Computed values

Formula	Symmetry	System	Theory	Remark	Result
antifluorite Li$_2$O	-	point defect Ni$_\text{Li}$, 1/32 substitution	r²SCAN	-	lattice constant a 4.593 Å; mean distance from the doped site to its 4 nearest neighbours 2.075 Å; change in volume per atom 1.298 %
HfZr4TiN6	Pm	neutral Zr vacancy (site 4 of 4), 24-atom cell, from the pure elements	r2SCAN+SOC	-	defect formation energy 2.8 eV
tetragonal Bi$_4$Ag$_{11}$MgSe$_{16}$	I$\bar{4}$m2, #119	-	SG4	-	density of states within about 0.4 eV of the Fermi level 0.559 states/eV per atom
hexagonal Ni$_2$Nb	P6$_3$/mmc, #194	(10$\bar{1}$0) face, slab thickness = 12.3 Å	optB88-vdW	doubtful: it includes the strain energy of another functional's geometry	surface energy 2.6 J/m2
Ta5Mo3	C2/m	Zr substituting for Ta (site 3 of 3), 1 in 15	GGA-PBEsol	-	substitution energy 0.5 eV
tetragonal CdK$_3$H$_5$	I4/mcm, #140	-	GGA-PBEsol	-	energy of formation -0.2 eV/atom
orthorhombic VTi$_3$C$_3$	Cmcm, #63	-	PET-MAD-S 1.6 (machine-learned potential)	-	energy of formation -0.9 eV/atom
tetragonal Ni$_2$Ru$_2$Mo	I4mm, #107	(110) face, slab thickness = 5.5 Å	r2SCAN+rVV10	-	density of states within about 0.2 eV of the Fermi level 1.208 states/eV per atom
Ti3TaC2N2	R-3m	V substituting for Ta, 1 in 4	GGA-PBEsol	-	substitution energy 0.4 eV
monoclinic MnCuNaSe$_2$	Cm, #8	-	GGA-PBEsol	doubtful: it relaxed to a cell whose proportions differ from the given one's by over 8%	largest spin moment on one atom 3.896 μB
cubic Rh$_3$La$_4$	I$\bar{4}$3d, #220	point defect v$_\text{Rh}^{0}$, Rh-rich environment, 28 atoms per supercell	r²SCAN	-	defect formation energy 1.2 eV
monoclinic Au$_2$ScLuBa$_2$Te$_6$	C2/m, #12	-	GGA-PBEsol	-	energy of formation -1.2 eV/atom
AcLaS4	Cm	(010) surface, 10.3 Å film	r²SCAN	-	calculated smallest direct gap 2.280 eV
alpha-HfBaP$_2$O$_8$	-	-	HSE	-	volume 15 Å³/atom
tetragonal SnRh$_2$Cr	P4/mmm, #123	-	r²SCAN	-	density of states within about 0.4 eV of the Fermi level 0.570 states/eV per atom; spin polarisation near the Fermi level 57.21 %; largest spin moment on one atom 3.516 μB
orthorhombic NbTaZnN$_4$	Imma, #74	-	HSE	-	calculated band gap 0.7 eV
tetragonal Mn$_2$Rb$_3$Br$_7$	I4/mmm, #139	point defect v$_\text{Rb}^{0}$ (12-fold site), vs. pure elements, 24 atoms/cell	r2SCAN+rVV10	not the ground state	defect formation energy 4.4 eV
RbCl2F	P4/mmm	(110) surface, 8.4 Å film	r²SCAN	-	calculated band gap 2.8 eV
tetragonal ordered W$_{0.75}$Mo$_{0.25}$	I4/mmm, #139	(100) face, slab thickness = 11.1 Å	r²SCAN	-	surface energy 3.4 J/m2
rhombohedral PbCuF$_6$	R$\bar{3}$, #148	(11$\bar{2}$0) face, slab thickness = 10.8 Å	MS-PBEl	-	ionization energy 8.0 eV
Nb$_2$Ta$_2$C$_3$	-	slab cut parallel to the (11$\bar{2}$0) plane, slab thickness of about 8 Å, indexed in the ordered cell, Ta atoms nearest the surface replaced with V	GGA-PBEsol	-	net moment 0.1 μB/atom
tetragonal WTa$_8$	I4/mmm, #139	-	PET-OMAD-S (machine-learned potential)	-	lowest optical phonon at the zone centre (negative if imaginary) 56.22 cm⁻¹
cubic FeRbCs$_2$F$_6$	Fm$\bar{3}$m, #225	(110) face, slab thickness = 9.7 Å	r²SCAN	-	electron affinity 3.5 eV
tetragonal NiPt$_2$Fe$_3$	P4/mmm, #123	(110) face, slab thickness = 3.7 Å	GGA-PBEsol	-	surface energy 2.5 J/m2